Computed values

Task: estimate the PBEsol on rescaled r2SCAN geometries result for an unsupported 1.12-nm-thick nanosheet with (101) faces, made of copper dialuminide (I4/mcm) (18 atomic layers, both faces Al-terminated and cut 0.34 Å above the next Cu layer, with 4.3 F atoms/nm² adsorbed in an ordered layer on the top face) (remark: not checked against measurements; for the clean film: partly reconstructed from the ideal cut).
Answer: fluorine adsorption energy ΔE$_{ads}$ per adatom (referenced to ½ F$_{2}$, negative if favorable, without zero-point correction) -4.22 eV